Simulation summary

According to LAK on r²SCAN geometries, a Zn atom (bonded to 4 O; 3.52 Å from the defect) at interstitial H (charge -1; as H on metal; nearest metals In at 1.8 Å, Zn at 2.7 Å, In at 2.8 Å, Zn at 2.9 Å and Zn at 2.9 Å) in amorphous In-Zn oxide (In:Zn = 1:5) (remark: such values missed their lab check; a learned potential made the glass; usually not the lowest form at this charge; includes a lasting rearrangement of the glass) has a ⁶⁷Zn C_Q of 14.3 MHz.
According to r2SCAN meta-GGA, a Zn atom (bonded to 4 O; to 3 O without the defect; 3.96 Å from the defect) at an O vacancy holding two H (charge +2; as one H on metal and a hydroxyl; the missing O was bonded to 2 Ga and 1 Zn; nearest metals Zn at 1.7 Å, Ga at 1.8 Å, Ga at 3.0 Å, Ga at 3.1 Å and Ga at 3.6 Å) in a-GaZnO (Ga:Zn = 1:1) (remark: such values missed their lab check; a learned potential made the glass; includes a lasting rearrangement of the glass) has a ⁶⁷Zn C_Q of -28.9 MHz and an electric-field-gradient (EFG) asymmetry η of 0.81.
According to r2SCAN meta-GGA, a Zn atom (bonded to 4 O at 1.94 to 2.04 Å) in amorphous Ga-Zn oxide (Ga:Zn = 1:5) (defect-free, quenched sample 4) (remark: such values missed their lab check; a learned potential made the glass) has a ⁶⁷Zn C_Q of 23.9 MHz and an electric-field-gradient (EFG) asymmetry η of 0.67.
According to r2SCAN meta-GGA, a Zn atom (bonded to 4 O at 1.89 to 2.00 Å) in amorphous In-Zn oxide (In:Zn = 1:3) (defect-free, quenched sample 7) (remark: such values missed their lab check; a learned potential made the glass) has a ⁶⁷Zn C_Q of -16.2 MHz and an electric-field-gradient (EFG) asymmetry η of 0.70.